Calculated properties

Q: What does DFT (r2SCAN) give for a neutral scandium vacancy defect (VSc) in FeSc2SrO6 [R-3, rhombohedral] (30-atom supercell)?
A: The average outward breathing displacement of the defect's nearest neighbours is 0.096 angstrom and the greatest distance moved by any host atom is 2.193 angstrom.

Q: What does DFT (r2SCAN) give for a neutral palladium vacancy defect (VPd) (site 2 of 4) in BiPd9Ca2 [P4/mmm, tetragonal] (24-atom supercell)?
A: The average outward breathing displacement of the defect's nearest neighbours is -0.022 angstrom and the greatest distance moved by any host atom is 0.160 angstrom.

Task: estimate the DFT (r2SCAN) result for a neutral aluminum-on-carbon antisite defect (AlC) (next to 1 Al and 3 W) in AlWC2 [P3m1, trigonal] (36-atom supercell).
Answer: average outward breathing displacement of the defect's nearest neighbours 0.218 angstrom and greatest distance moved by any host atom 1.365 angstrom

Task: estimate the DFT (r2SCAN) result for a neutral titanium vacancy defect (Va_Ti) in MoV2TiN4 [P3m1, trigonal] (32-atom supercell).
Answer: average outward breathing displacement of the defect's nearest neighbours 0.049 angstrom and greatest distance moved by any host atom 0.110 angstrom

Task: estimate the DFT (r2SCAN) result for a neutral palladium-on-bismuth antisite defect (PdBi) in Bi2Pd4Sr [I4/mcm, tetragonal] (28-atom supercell).
Answer: average outward breathing displacement of the defect's nearest neighbours -0.027 angstrom and greatest distance moved by any host atom 0.251 angstrom

Q: What does DFT (r2SCAN) give for a neutral Cd vacancy (next to 2 S and 2 Se) in Cd4SSe3 [Amm2] (32-atom cell)?
A: The average outward breathing displacement of the defect's nearest neighbours is -0.077 angstrom and the greatest distance moved by any host atom is 0.149 angstrom.

Task: estimate the DFT (r2SCAN) result for a neutral silver vacancy defect (VAg) (site 3 of 3) in SnZn6Ag6 [C2/m, monoclinic] (26-atom supercell).
Answer: average outward breathing displacement of the defect's nearest neighbours -0.082 angstrom and greatest distance moved by any host atom 0.838 angstrom

Q: What does hybrid DFT (HSE06) give for a neutral hydrogen vacancy defect (VH) in ScNaCs2H6 [Fm-3m, cubic] (40-atom supercell)?
A: The average outward breathing displacement of the defect's nearest neighbours is 0.085 angstrom and the greatest distance moved by any host atom is 0.090 angstrom.

Q: What does hybrid DFT (HSE06) give for a neutral oxygen vacancy defect (VO) (site 1 of 4) in LaNbO4 (lanthanum niobate) [P2_1, monoclinic] (24-atom supercell)?
A: The average outward breathing displacement of the defect's nearest neighbours is 0.008 angstrom and the greatest distance moved by any host atom is 0.300 angstrom.

Task: estimate the DFT (r2SCAN) result for a neutral scandium vacancy defect (VSc) (next to 4 Co, 6 Sc and 4 Zn) in Zn2CoSc3 [P4/mmm, tetragonal] (24-atom supercell).
Answer: average outward breathing displacement of the defect's nearest neighbours -0.095 angstrom and greatest distance moved by any host atom 0.610 angstrom

Q: What does DFT (r2SCAN) give for a neutral nitrogen vacancy defect (VN) (site 1 of 5) in ordered Ga0.4Al0.6N [R3m, rhombohedral] (40-atom supercell)?
A: The average outward breathing displacement of the defect's nearest neighbours is -0.064 angstrom and the greatest distance moved by any host atom is 0.075 angstrom.

Q: What does DFT (r2SCAN) give for a neutral iron-on-platinum antisite defect (FePt) (next to 5 Ni and 8 Pt) in NiPtFe [P4mm, tetragonal] (24-atom supercell)?
A: The average outward breathing displacement of the defect's nearest neighbours is -0.038 angstrom and the greatest distance moved by any host atom is 0.143 angstrom.

Task: estimate the DFT (r2SCAN) result for a neutral mercury vacancy defect (VHg) in HgCd2O3 [Cm, monoclinic] (30-atom supercell).
Answer: average outward breathing displacement of the defect's nearest neighbours 0.236 angstrom and greatest distance moved by any host atom 0.262 angstrom

Task: estimate the DFT (r2SCAN) result for a neutral indium vacancy defect (VIn) in Al4GaInSb6 [Pm, monoclinic] (48-atom supercell).
Answer: average outward breathing displacement of the defect's nearest neighbours -0.367 angstrom and greatest distance moved by any host atom 0.476 angstrom

Task: estimate the DFT (r2SCAN) result for a neutral Ga-on-Ir antisite (next to 8 Ga, 5 Ir and 1 Pt) in Ir3PtGa4 [P4/mmm] (32-atom cell).
Answer: average outward breathing displacement of the defect's nearest neighbours 0.022 angstrom and greatest distance moved by any host atom 0.331 angstrom

Task: estimate the DFT (r2SCAN) result for a neutral Au-on-Ag antisite in Mg2Au4AgZn [P4/mmm] (32-atom cell).
Answer: average outward breathing displacement of the defect's nearest neighbours 0.000 angstrom and greatest distance moved by any host atom 0.032 angstrom

Task: estimate the DFT (r2SCAN) result for a neutral gold vacancy defect (VAu) in AuNb7 [P4/mmm, tetragonal] (32-atom supercell).
Answer: average outward breathing displacement of the defect's nearest neighbours -0.041 angstrom and greatest distance moved by any host atom 0.096 angstrom

Q: What does DFT (r2SCAN) give for a neutral Sb vacancy in Cs2K2ZnSb2 [R-3m] (28-atom cell)?
A: The average outward breathing displacement of the defect's nearest neighbours is 0.113 angstrom and the greatest distance moved by any host atom is 0.633 angstrom.

Q: What does DFT (PBEsol) give for a neutral Cs vacancy in CsCl2 [P-1] (30-atom cell)?
A: The average outward breathing displacement of the defect's nearest neighbours is 0.220 angstrom and the greatest distance moved by any host atom is 0.565 angstrom.

Task: estimate the DFT (r2SCAN) result for a neutral O vacancy (site 1 of 3) in ScBi3O6 [P21/c] (40-atom cell).
Answer: average outward breathing displacement of the defect's nearest neighbours -0.199 angstrom and greatest distance moved by any host atom 0.680 angstrom

Q: What does DFT (r2SCAN) give for a neutral tungsten-on-titanium antisite defect (WTi) in AlWTi2 [P4/mmm, tetragonal] (32-atom supercell)?
A: The average outward breathing displacement of the defect's nearest neighbours is -0.011 angstrom and the greatest distance moved by any host atom is 0.033 angstrom.

Q: What does DFT (r2SCAN) give for a neutral strontium vacancy defect (VSr) in RhSrGe3 [I4mm, tetragonal] (25-atom supercell)?
A: The average outward breathing displacement of the defect's nearest neighbours is -0.074 angstrom and the greatest distance moved by any host atom is 0.164 angstrom.

Q: What does DFT (r2SCAN) give for a neutral palladium vacancy defect (VPd) (8-fold site) in Pd3ZrSc2 [P4/mmm, tetragonal] (24-atom supercell)?
A: The average outward breathing displacement of the defect's nearest neighbours is -0.027 angstrom and the greatest distance moved by any host atom is 0.070 angstrom.

Task: estimate the DFT (r2SCAN) result for a neutral cadmium vacancy defect (VCd) (site 2 of 7) in ordered Cd0.875Hg0.125S0.5Se0.5 [P1, triclinic] (32-atom supercell).
Answer: average outward breathing displacement of the defect's nearest neighbours -0.103 angstrom and greatest distance moved by any host atom 0.184 angstrom

Q: What does DFT (r2SCAN) give for a neutral germanium vacancy defect (VGe) (site 5 of 7) in Ge13C [I-4m2, tetragonal] (28-atom supercell)?
A: The average outward breathing displacement of the defect's nearest neighbours is -0.224 angstrom and the greatest distance moved by any host atom is 0.228 angstrom.

Q: What does DFT (PBEsol) give for a neutral selenium-on-sulfur antisite defect (SeS) (site 1 of 3) in ordered PbS0.5Se0.5 [Pm, monoclinic] (24-atom supercell)?
A: The average outward breathing displacement of the defect's nearest neighbours is 0.053 angstrom and the greatest distance moved by any host atom is 0.120 angstrom.

Task: estimate the DFT (r2SCAN) result for a neutral Ti vacancy (next to 3 C) in Ti3CAsN [P-3m1] (48-atom cell).
Answer: average outward breathing displacement of the defect's nearest neighbours 0.086 angstrom and greatest distance moved by any host atom 0.086 angstrom

Task: estimate the HSE06+D3 result for a neutral selenium vacancy defect (VSe) (site 2 of 6) in ordered SnS0.8Se1.2 [P3m1, trigonal] (45-atom supercell).
Answer: average outward breathing displacement of the defect's nearest neighbours 0.077 angstrom and greatest distance moved by any host atom 0.575 angstrom

Q: What does hybrid DFT (HSE06) give for a neutral oxygen vacancy defect (VO) (site 2 of 8) in ordered Mg0.125Zn0.875O [R3m, rhombohedral] (48-atom supercell)?
A: The average outward breathing displacement of the defect's nearest neighbours is -0.163 angstrom and the greatest distance moved by any host atom is 0.231 angstrom.

Task: estimate the DFT (r2SCAN) result for a neutral tantalum vacancy defect (VTa) in NiTa [P4/mmm, tetragonal] (32-atom supercell).
Answer: average outward breathing displacement of the defect's nearest neighbours -0.065 angstrom and greatest distance moved by any host atom 0.190 angstrom

Task: estimate the DFT (r2SCAN) result for a neutral Ga-on-Al antisite (site 1 of 3) in GaAl5 [P-3m1] (24-atom cell).
Answer: average outward breathing displacement of the defect's nearest neighbours 0.006 angstrom and greatest distance moved by any host atom 0.012 angstrom

Task: estimate the DFT (r2SCAN) result for a neutral O vacancy (4-fold site) in Ca2BiSbO6 [R3] (40-atom cell).
Answer: average outward breathing displacement of the defect's nearest neighbours -0.044 angstrom and greatest distance moved by any host atom 0.259 angstrom